Simulation summary

MoWSnS6 (space group Cm), two-dimensional (2D) nanosheet, 2 layers
functional: r²SCAN+D3(BJ)
IP: 5.62 eV

ScSe2, neutral missing Se atom (V_Se) (4-fold site) in a sheet, 36-atom cell
functional: DFT-LDA
IP: 6.06 eV

IrRb4O4(100) surface (space group I4/m), 12.2 Å film
functional: r²SCAN+D3(BJ)-ATM
remark: not the ground state
IP: 1.34 eV

Mg6SSe5(010) surface (space group C2/m), 17.2 Å film
functional: r2SCAN meta-GGA
IP: 5.16 eV